Calculated properties

SnPSe₃ (Pc), Te replacing Se (site 6 of 6), dopant: Te, 4.17% by GGA-PBEsol => average distance from the dopant atom to the nearest neighboring atom 2.462 angstrom
Sn₂PO₄Cl (Ama2), As replacing O (site 3 of 3), 1-in-24 replacement by HSE => average distance from the dopant atom to the nearest neighboring atom 2.279 angstrom, volume change per atom 13.98 %
3R-ScCuO₂, As replacing O, dopant: As, 7.14% by GGA-PBEsol => average distance from the dopant atom to the nearest neighboring atom 2.199 angstrom, volume change per atom 2.175 %
InPS₂Se₂ (P1), Cl replacing S (site 1 of 2), 1-in-12 replacement by HSE (remark: doubtful: a label or description may not fit the structure that was computed) => average distance from the dopant atom to the nearest neighboring atom 2.390 angstrom
NaHCN₂ (Pbcm), P replacing N (4-fold site), dopant: P, 12.5% by GGA-PBEsol => average distance from the dopant atom to the nearest neighboring atom 1.427 angstrom, volume change per atom 26.39 %
K₂CrOF₅ (Cmcm), S replacing F (site 2 of 3), dopant: S, 10% by r²SCAN => average distance from the dopant atom to the nearest neighboring atom 2.289 angstrom, volume change per atom 16.36 %
Rb₃ScBr₆ (R3̄), Se replacing Br, 1-in-18 replacement by r²SCAN => average distance from the dopant atom to the nearest neighboring atom 2.624 angstrom, volume change per atom -2.783 %
nickel metavanadate (NiV₂O₆) (Amm2), N replacing O (2-fold site), dopant: N, 16.7% by r²SCAN (remark: doubtful) => average distance from the dopant atom to the nearest neighboring atom 1.690 angstrom